Computed values

crystal; space group; case; functional; remark; result
C10H6F6N2O2; P-1; at 6 GPa; rVV10; doubtful: the cell isn't fully relaxed; m_e* 1.64 m0
Pd6Si; P4/mmm; -; DFT (LDA); -; cell volume per atom 14.4 Å³/atom
CuTa2O6; P-421m; -; HLE17; -; highest spin magnetic moment among all atomic sites 0.614 μ_B
Hf2FeIn; P4/mmm; -; PBEsol+DMFT; -; "highest long-lived on-site d-electron moment in the paramagnetic (PM) phase 0.686 μ_B; highest instantaneous on-site magnetic moment of the d electrons 1.791 μ_B; mass enhancement m*/m 1.688"
CaPbCu4O6; P21/m; -; DFT (r2SCAN); -; "Poisson's ratio (Voigt–Reuss–Hill average) 0.342; longitudinal sound speed in the polycrystalline material 3.986 km/s; S-wave velocity of the polycrystalline material 1.952 km/s; Debye characteristic temperature from elastic data 276.4 K"
CaPd2SiP; I4mm; -0.5% uniaxial strain along [100]; DFT (r2SCAN); -; cell volume per atom 16.9 Å³/atom
B6As5Sb; Pm; -; DFT-PBEsol; -; "energy at which optical absorption first reaches 10 per micrometre 3.137 eV; reflectivity R(λ = 589 nm) 31.56 %; n at 589 nm 3.564; extinction coefficient at 589 nm 0.007; n at 193 nm 2.050; extinction coefficient at 193 nm 3.402"
C4H5BrN2O; P-1; at 3 GPa; r²SCAN+D3(BJ); -; "largest H–ligand distance in the first coordination shell 1.091 Å; dilatation ΔV/V -14.55 %"